Simulation summary

Crystal  Space group  Method  Result
C22H26Br2N2O2  P-1  r2SCAN+rVV10  ∂Eg/∂p -87.8 meV/GPa; calculated V(dE_g/dV) 1.02 eV; calculated direct-gap volume deformation potential aV 0.73 eV; bulk modulus 11.6 GPa
Ni3OF5  P1  r2SCAN+U  ∂Eg/∂p -32.4 meV/GPa; calculated V(dE_g/dV) 3.94 eV; calculated direct-gap volume deformation potential aV 3.92 eV; slope of ln(magnetic moment) vs. ln(volume) 0.04; bulk modulus 122 GPa
KAu(SO4)2  C2/c  DFT-r2SCAN  ∂Eg/∂p -2.6 meV/GPa; calculated V(dE_g/dV) 0.06 eV; calculated direct-gap volume deformation potential aV -0.35 eV; bulk modulus 21.8 GPa
AuTaF6  R-3  DFT-r2SCAN  ∂Eg/∂p -40.7 meV/GPa; calculated V(dE_g/dV) 0.59 eV; calculated direct-gap volume deformation potential aV 0.60 eV; bulk modulus 14.5 GPa
CaMg2WO6  R3  DFT-r2SCAN  ∂Eg/∂p 4.3 meV/GPa; calculated V(dE_g/dV) -0.57 eV; calculated direct-gap volume deformation potential aV -0.76 eV; bulk modulus 134 GPa
CsInSe2  C2/c  r2SCAN+rVV10  ∂Eg/∂p 85.0 meV/GPa; calculated V(dE_g/dV) -2.04 eV; calculated direct-gap volume deformation potential aV -2.04 eV; bulk modulus 23.9 GPa
perovskite CaPbO3  -  DFT-r2SCAN  ∂Eg/∂p 27.1 meV/GPa; calculated V(dE_g/dV) -3.49 eV; calculated direct-gap volume deformation potential aV -3.49 eV; bulk modulus 129 GPa
glaserite-type K3LuV2O8  -  DFT-r2SCAN  ∂Eg/∂p 8.0 meV/GPa; calculated V(dE_g/dV) -0.41 eV; calculated direct-gap volume deformation potential aV 0.09 eV; bulk modulus 50.9 GPa
In5Se5Cl  P21/m  r2SCAN+rVV10  ∂Eg/∂p -134 meV/GPa; calculated V(dE_g/dV) 4.79 eV; calculated direct-gap volume deformation potential aV 5.21 eV; bulk modulus 35.9 GPa
Ba2PCl  R-3m  r2SCAN+rVV10  ∂Eg/∂p -82.2 meV/GPa; calculated V(dE_g/dV) 2.57 eV; calculated direct-gap volume deformation potential aV 2.57 eV; bulk modulus 31.2 GPa
ZnInAlSe4  I-4  r2SCAN+rVV10  ∂Eg/∂p 50.7 meV/GPa; calculated V(dE_g/dV) -2.12 eV; calculated direct-gap volume deformation potential aV -2.12 eV; bulk modulus 41.9 GPa
Ca2PdSnO6  P21/c  DFT-r2SCAN  ∂Eg/∂p 19.9 meV/GPa; calculated V(dE_g/dV) -3.33 eV; calculated direct-gap volume deformation potential aV -3.33 eV; bulk modulus 168 GPa